Simulation summary

Task: estimate the r2SCAN result for orthorhombic YCrO₃ [Pnma] (remark: not the ground state; doubtful: it includes the strain energy of another functional's geometry).
Answer: energy of formation -3.21 eV per atom

Task: estimate the PET-OMAD-S (machine-learned potential) result for rhombohedral Ca₂Cd₃Si [R-3m].
Answer: energy of formation -0.30 eV per atom

Task: estimate the PBEsol result for orthorhombic CrW₂CN₂ [Amm2].
Answer: energy of formation -0.44 eV per atom

In the lab, NiTe2 (P-3m1) shows a formation enthalpy of -21 kcal/mol (298 K).
Task: estimate the PBE result for cubic NiTe₂ [Pa-3] (remark: doubtful: it includes the strain energy of another functional's geometry).
Answer: energy of formation -0.16 eV per atom

Q: What does PBE+D3(BJ) give for trigonal HfSnS₂Se₂ [P3m1]?
A: The energy of formation is -0.98 eV per atom.

Task: estimate the PBE result for orthorhombic CaLaAuSi₃ [Amm2] (remark: doubtful: it includes the strain energy of another functional's geometry).
Answer: energy of formation -0.66 eV per atom

Q: What does r2SCAN give for rhombohedral Li₂HfMoO₆ [R3] (remark: doubtful: it includes the strain energy of another functional's geometry)?
A: The energy of formation is -2.63 eV per atom.

Q: What does r2SCAN give for Hf3Si3N8 [R3] (remark: doubtful)?
A: The energy of formation is -1.40 eV per atom.

Q: What does PET-OMat-S (machine-learned potential) give for monoclinic Zr₃Si₃N₈ [Pm]?
A: The energy of formation is -1.07 eV per atom.

Q: What does PET-OMat-S (machine-learned potential) give for tetragonal ScYAl₂N₄ [P4/mmm]?
A: The energy of formation is -1.23 eV per atom.

Task: estimate the PBEsol result for TiTaC2 [R-3m] (remark: doubtful: it includes the strain energy of another functional's geometry).
Answer: energy of formation -0.82 eV per atom

Task: estimate the PET-MAD-S 1.6 (machine-learned potential) result for a two-dimensional (2D) nanosheet of AsSbS₃.
Answer: energy of formation -0.13 eV per atom